Calculations on TlHg2CdF8 (space group Pmmm) with r2SCAN meta-GGA yield a DOS(EF) (with SOC) of 0.09 per eV per atom.
With r2SCAN meta-GGA, we obtain for Cu₂PtLa₈ (space group No. 12) a DOS(EF) (with SOC) of 0.88 per eV per atom and a cohesive energy with SOC of 4.25 eV atom⁻¹.
With r2SCAN meta-GGA, we obtain for SnTaLa (space group No. 129) a DOS(EF) (with SOC) of 0.40 per eV per atom.
Calculations on Y3Au5Al6 (space group Pmmn) with r2SCAN meta-GGA yield a DOS(EF) (with SOC) of 0.38 per eV per atom.
Calculations on Bi₂In₉Zn (space group No. 123) with r2SCAN meta-GGA yield a DOS(EF) (with SOC) of 0.47 per eV per atom.
Calculations on Ta₃TiSc₃N₈ (space group No. 166) with r2SCAN meta-GGA yield a DOS(EF) (with SOC) of 0.24 per eV per atom and a cohesive energy with SOC of 6.89 eV atom⁻¹.
With r2SCAN meta-GGA, we obtain for ScRhIrAl (space group F-43m) a DOS(EF) (with SOC) of 0.09 per eV per atom and a cohesive energy with SOC of 5.93 eV atom⁻¹.
Calculations on Yb5Ru19P12 (space group P-62m) with r2SCAN meta-GGA yield a DOS(EF) (with SOC) of 1.28 per eV per atom.